{"compound": "Co5Ge2Si3", "space_group": "C2/m", "system": "ε_biax = -1.5% in the (001) plane", "method": "GGA-PBEsol", "net magnetic moment μ [μB/atom]": 0.19}
{"compound": "Nd2S2Te", "space_group": "P-3m1", "method": "HSEsol", "net magnetic moment μ [μB/atom]": 1.20}